Calculated properties

r2SCAN+rVV10 run on bare W(110) slab, surface W atom (bonded to 10 W, and to O of the adsorbate; level with the adsorbate-free surface's top heavy atom; one of 3 alike) beside adsorbed atomic O, coverage 0.88 per nm² finished: shortest W-W bond distance = 2.71 Å, longest W-W bond distance = 3.16 Å, d(W–O_ads) = 2.06 Å